compound & theory & remark & result \\
\hline
gas-phase dissociation Zr(NMe2)(OH) → Zr(NMe2) + OH & B2GP-PLYP-D3(BJ)//ωB97X-D3(BJ) & not checked against measurements; a ground state's spin is unsure & bond cleavage energy at 0 K 5.45 eV \\
O-transfer step from adsorbed CH$_3$C(O)N to the Cu(111) surface, CH$_3$C(O)N* → CH$_3$CN* + O* & r²SCAN+rVV10//rev-vdW-DF2 & the same calculation in rev-vdW-DF2 missed its lab check & transition-state energy relative to the adsorbed reactant 1.14 eV \\